First-principles data

At the r2SCAN+rVV10 level, the Na (110)/Ta₂C (0001) interface shows a work of separation of 1.50 J/m², a work of adhesion (at most twice the metal's surface energy) of 0.526 J/m², a contact angle of 0 degrees and a spacing of 2.87 Å.
At the r2SCAN+rVV10 level, Pm-3m ScF3(110) on Fm-3m Rb2Se(110) shows a work of separation of 0.880 J/m², a shortest distance across of 2.64 Å and an interface dipole of 3.01 eV.